First-principles data

Compound; Symmetry; Method; Result
HgAg2GeTe4; Pmn2_1; MACE-MPA-0 (machine-learned potential); lowest Γ-point phonon frequency excluding acoustic modes (imaginary reported as negative) 23.12 1/cm
SbAl2NAs2; Imm2; SevenNet-l3i5 (machine-learned potential); lowest Γ-point phonon frequency excluding acoustic modes (imaginary reported as negative) 66.47 1/cm
AuNaS; P6_3/mmc; PBEsol; lowest Γ-point phonon frequency excluding acoustic modes (imaginary reported as negative) 33.04 1/cm
Cu3MgS3Te; P3m1; PET-OMat-S (machine-learned potential); lowest Γ-point phonon frequency excluding acoustic modes (imaginary reported as negative) 17.17 1/cm
HgZnSi2P4; I-4; PET-OMat-S (machine-learned potential); lowest Γ-point phonon frequency excluding acoustic modes (imaginary reported as negative) 66.92 1/cm
As2OS2; C2/m; MACE-MPA-0+D3(BJ) (machine-learned potential); lowest Γ-point phonon frequency excluding acoustic modes (imaginary reported as negative) -120.2 1/cm
LiBrF6; R-3m; AM05; lowest Γ-point phonon frequency excluding acoustic modes (imaginary reported as negative) -107.0 1/cm
C6H10N22O4; P-1; r2SCAN+D3(BJ); lowest Γ-point phonon frequency excluding acoustic modes (imaginary reported as negative) 43.66 1/cm
CdHgSTe; R3m; SevenNet-0 (machine-learned potential); lowest Γ-point phonon frequency excluding acoustic modes (imaginary reported as negative) 24.07 1/cm
Mo2Ba3O9; R-3m; vdW-DF-cx; lowest Γ-point phonon frequency excluding acoustic modes (imaginary reported as negative) -138.1 1/cm
Hg2Sr3P4; C2/m; LDA; lowest Γ-point phonon frequency excluding acoustic modes (imaginary reported as negative) 59.33 1/cm
SnZn2SiO6; R3; HISS; lowest Γ-point phonon frequency excluding acoustic modes (imaginary reported as negative) 109.5 1/cm
Hg3Mg2BaO6; C2/m; PBEsol; lowest Γ-point phonon frequency excluding acoustic modes (imaginary reported as negative) 30.18 1/cm
BiCu2Sr2Sb; P-4m2; HSE06; lowest Γ-point phonon frequency excluding acoustic modes (imaginary reported as negative) 20.43 1/cm
WV4; I4/m; PBEsol; lowest Γ-point phonon frequency excluding acoustic modes (imaginary reported as negative) 174.9 1/cm
RaP2O6; P-31m; PBEsol; "lowest Γ-point phonon frequency excluding acoustic modes (imaginary reported as negative) 90.43 1/cm; average ε∞ 3.319; long-wavelength index of refraction (isotropic average) 1.822; signed birefringence (nε − nω) 0.005"